DFT results

HSE06 hybrid DFT gives the vacancy–Zr complex (VN–ZrAl) in aluminium nitride (charge 0, spin 1, about Cs symmetry, nucleus: N with 4 Al at 1.88 to 1.92 Å, 3.64 Å from the atom with the most spin, mean of 2 alike) a ¹⁴N A-tensor eigenvalue of smallest magnitude of 7.10 MHz, a ¹⁴N principal hyperfine coupling constant (middle by magnitude) of 7.13 MHz, a largest-magnitude principal value of the ¹⁴N hyperfine tensor of 10.4 MHz and a part of the ¹⁴N hyperfine constant a_iso due to core-electron spin polarization of -0.88 MHz.